ordered Hf0.5Zr0.5O2 (space group Pc, No. 7), titanium-lanthanum pair (TiHf–LaHf), an ordered alloy, in its lowest form at each charge / DD-r2SCAN (remark: the pair may not be bound; its two charges lie on unlike sites or axes; not checked against measurements) / transition level above valence band (-2/-3): 5.60 eV / pressure coefficient of the transition level's height above the valence band (-2/-3): 31 meV/GPa / pressure coefficient of the transition level's depth below the conduction band (-2/-3): -17 meV/GPa
OsAl (space group Pm-3m, No. 221), freestanding 0.75 nm thick membrane with (100) surface orientation, made, 5 atomic layers, both faces Al-terminated, 300 K, current along [011] / r2SCAN (remark: not checked against measurements) / ballistic conductance per width (Fermi level shifted by -0.2 eV): 6.64 G₀/nm / ballistic conductance per width (Fermi level shifted by -0.1 eV): 5.85 G₀/nm / ballistic conductance per width (Fermi level shifted by +0.1 eV): 4.78 G₀/nm / ballistic conductance per width (Fermi level shifted by +0.2 eV): 4.19 G₀/nm
silicon carbodiimide nitride (space group Aea2, No. 41), molybdenum interstitial defect (Mo_i) / G₀W₀@r2SCAN + r2SCAN relaxation energies (remark: a lower state may be missing; less sure for a partly filled d or f shell; the host's gap may be too narrow; not converged with the cell's size; not checked against measurements) / transition level above valence band (+1/0): 2.68 eV / transition level above valence band (0/-1): 4.20 eV
c-diindium trioxide, fluorine-zirconium pair (F_i–Zr_In), charge +1, spin 1/2, on the In site with 6 O at a mean 2.19 Å, about C1 symmetry, nucleus: Zr with 6 O at 2.08 to 2.19 Å and 1 F at 2.09 Å, part of the defect, 2.14 Å from the atom with the most spin / HSE06 (remark: a lower, rearranged state exists; the isotropic part is numerically unsure by about 3 MHz; the isotropic part lacks core polarization) / isotropic ⁹¹Zr hyperfine coupling a: 8.95 MHz
O-deficient site (V_O) with added Se close to the a-Al2O3/a-InGaZnO4 interface, 0.2 Å into the amorphous InGaZnO4 from interface 1 / HSE06 (remark: one site in one model; the passivant doesn't stay bonded at the defect; its depth differs with its charge) / net spin moment (charge state +6): 0.00 μB / length of the Se atom's shortest bond, to O (charge state +6): 1.705 Å / intrinsic atomic orbital (IAO) charge of the Se atom (charge state +6): 1.70 e
amorphous As2Se3 network, reaction As-Se + HF → As-F + H-Se of one molecule with one As-Se bond, at the bond with the lowest transition state found / r2SCAN on r2SCAN+rVV10 geometries (remark: barely checked against measurements; a learned potential made the glass; probably about 0.2 eV too low, to judge by coupled cluster on molecules) / activation barrier (from the molecule's lowest state beside the bond): 0.82 eV
β-trisilicon tetranitride, silicon-carbon pair (SiN–CN), charge +1, spin 1/2, on the N site with 3 Si at a mean 1.73 Å and the N site with 3 Si at a mean 1.73 Å, about C1 symmetry, nucleus: Si with 3 N at 1.71 to 1.72 Å and 1 Si at 2.21 Å, 2.21 Å from the atom with the most spin / DD-PBE0 on HSE06 geometries (remark: this charge is never the stable one) / net spin on the atom (in its Voronoi cell): 0.031 electrons
monoclinic hafnium(IV) oxide (space group P21/c, No. 14), niobium-lanthanum pair (NbHf–LaHf), charge -1, spin 1/2, about C1 symmetry, nucleus: Nb with 7 O at 1.97 to 2.27 Å, part of the defect and with the most spin / DD-PBE0 on HSE06 geometries (remark: transition-metal guests' couplings missed their lab check; the orbital term is left out, and may be large) / axial ⁹³Nb hyperfine coupling b (A∥ = a + 2b): -100 MHz